r2SCAN meta-GGA gives MnInAl$_2$ (P4/nmm, no. 129) a magnetic moment of 0.08 μB/atom. r²SCAN+rVV10 gives Mg$_5$P$_2$Te$_2$ (R$\bar{3}$m, no. 166) a magnetic moment of 0.00 μB/atom. r2SCAN meta-GGA gives BaCu$_3$NbO$_5$ (I4mm, no. 107) a magnetic moment of 0.00 μB/atom. r2SCAN meta-GGA predicts that BaCu$_2$S$_2$ (P2$_1$/c, no. 14) has a magnetic moment of 0.00 μB/atom. r²SCAN+U predicts that Ga$_2$Mo$_4$O$_9$ (P$\bar{3}$c1, no. 165) has a magnetic moment of 0.00 μB/atom. r2SCAN meta-GGA gives Ba$_3$O$_2$(O$_2$) (C2/m, no. 12) a magnetic moment of 0.00 μB/atom. r²SCAN+rVV10 gives IrSb$_2$O$_5$ (Pmmn, no. 59) a magnetic moment of 0.00 μB/atom. r2SCAN meta-GGA predicts that ScIn$_3$O$_6$ (Ia$\bar{3}$, no. 206) has a magnetic moment of 0.00 μB/atom. r²SCANh predicts that Hf$_3$WN$_6$ (Ia$\bar{3}$, no. 206) has a magnetic moment of 0.00 μB/atom. r2SCAN meta-GGA gives K2Ba2SCl4 (P4/nmm) a magnetic moment of 0.00 μB/atom. HSE06+D3 predicts that N3Cl (Cmc21) has a magnetic moment of 0.00 μB/atom. r2SCAN meta-GGA gives Hf6Nb2Mn11 (R-3m) a magnetic moment of 0.11 μB/atom. r²SCAN+U gives InTi2RuO5 (Cmcm) a magnetic moment of 0.02 μB/atom. HSE06 hybrid DFT predicts that Rb$_6$As$_2$TeSe$_3$S$_4$ (Cm, no. 8) has a magnetic moment of 0.00 μB/atom. r²SCAN+rVV10 predicts that Au$_3$SbSe$_4$ (P2$_1$/m, no. 11) has a magnetic moment of 0.00 μB/atom. r2SCAN meta-GGA predicts that ScAsS (Cmcm, no. 63) has a magnetic moment of 0.00 μB/atom. r²SCAN+rVV10 gives SiTe$_3$ (I4/mcm, no. 140) a magnetic moment of 0.00 μB/atom. r2SCAN meta-GGA gives Mn3AsPo2 (P63/mmc) (remark: the magnetic order is undecided) a magnetic moment of 0.69 μB/atom. r²SCAN+rVV10 predicts that Y$_2$FeS$_5$ (P1, no. 1) has a magnetic moment of 0.00 μB/atom. r2SCAN meta-GGA gives La$_3$Au$_5$Si$_2$ (Cm, no. 8) a magnetic moment of 0.00 μB/atom. r2SCAN meta-GGA gives WGaSi (P6$_2$22, no. 180) a magnetic moment of 0.00 μB/atom. r²SCAN+U+rVV10 predicts that Cs2VO(SO4)2 (Cc) (remark: the magnetic order is undecided) has a magnetic moment of 0.00 μB/atom. r²SCAN+rVV10 gives Nb$_2$MoO$_7$ (C2/m, no. 12) (remark: the magnetic order is undecided) a magnetic moment of 0.06 μB/atom. r2SCAN meta-GGA gives CaMgMnP$_2$ (P3m1, no. 156) a magnetic moment of 0.00 μB/atom. r²SCAN+U gives Cs1 Fe3 O6 Sr1 (No. 29) a magnetic moment of 0.00 μB/atom. r2SCAN meta-GGA predicts that YIn2N3 (Pmn21) has a magnetic moment of 0.00 μB/atom. DFT (PBEsol) predicts that Li3CrTi4N8 (C2/m) (remark: the magnetic order is undecided) has a magnetic moment of 0.01 μB/atom. r2SCAN meta-GGA gives chromium disilicide (I4/mmm, no. 139) a magnetic moment of 0.00 μB/atom. r2SCAN meta-GGA predicts that MnFeSi$_5$ (P2$_1$/m, no. 11) (remark: the magnetic order is undecided) has a magnetic moment of 0.04 μB/atom. r2SCAN meta-GGA gives PdHf$_2$O$_5$ (P$\bar{1}$, no. 2) (remark: the magnetic order is undecided) a magnetic moment of 0.01 μB/atom. r²SCAN+rVV10 predicts that BiRuF$_7$ (P2$_1$, no. 4) (remark: the magnetic order is undecided) has a magnetic moment of 0.00 μB/atom. r²SCAN+U predicts that MnIr$_2$O$_5$ (C2/c, no. 15) has a magnetic moment of 0.00 μB/atom.